ScB₂C₂ [I4/mcm]
functional: rev-vdW-DF2
density of states within about 0.2 eV of the Fermi level: 0.222 states/eV per atom

MgZnSn [P6₃/mmc]
functional: r2SCAN+SOC
formation energy: 0.00 eV/atom

TiVMoTe6 [Cm]
functional: vdW-DF-C09
remark: doubtful: the cell and its end members may not have kept one structure
energy of mixing from V2MoTe6 and Ti2MoTe6 in the C2/m structure: 3.292 meV/atom

Cd3SbClI2 [Pm]
functional: MACE-MPA-0 (machine-learned potential)
bulk modulus: 13 GPa

Na₂CaCl₄ [Cmmm]
functional: PET-OMat-S (machine-learned potential)
remark: without LO-TO splitting
highest zone-center phonon: 255 cm-1

YScCS [P3̄m1]
functional: PET-MAD-S 1.6 (machine-learned potential)
shear modulus (Hill average): 80.92 GPa
Young's modulus (Hill average): 193.2 GPa
elastic constant C11: 209.9 GPa
elastic constant C12: 49.05 GPa
elastic constant C13: 46.08 GPa
elastic constant C33: 247.5 GPa

Ru2GeAl [P4/mmm]
functional: r2SCAN
formation energy: -0.51 eV/atom

BaMgAl₃ [I4̄m2], -1% uniaxial strain along [100]
functional: MS-PBEl
density of states within about 0.2 eV of the Fermi level: 0.326 states/eV per atom
energy relative to the unstrained cell: 0.555 meV/atom
uniaxial stress, positive in tension: -0.728 GPa

NiZnTe [F-43m]
functional: r2SCAN
density: 7.919 g/cm³
mean distance to the nearest neighbour: 2.578 Å
lattice constant a: 5.954 Å
mean distance from the Zn site to its 4 nearest neighbours: 2.578 Å

LaRhSi [P4/nmm]
functional: PBEsol
lowest optical phonon at the zone centre (negative if imaginary): 94.49 cm⁻¹

Sr4SbPBr2 [I-4m2]
functional: GLLB-SC
hole mass (harmonic mean over directions): 0.792 m_e

Zn3Al [C2/m], -1% biaxial strain in the (010) plane
functional: PBEsol
density of states within about 0.2 eV of the Fermi level: 0.278 states/eV per atom
mean Fermi velocity: 13.47 10⁵ m/s

AgBC4N4 [P-43m], -1% uniaxial strain along [001]
functional: PBEsol
static dielectric constant: 3.0

BiPS [P1]
functional: rVV10
remark: doubtful: the cells may differ in a second way, such as a distortion that only some of them made, so their differences needn't come from the stated change
volume: 26.3 Å³/atom

YLuNbAsO₈ [I4̄m2]
functional: r2SCAN
hole mass (harmonic mean over directions): 7.715 m_e

ZnGa₇ [Fm3̄m]
functional: HSE12
lowest optical phonon at the zone centre (negative if imaginary): 31.07 cm⁻¹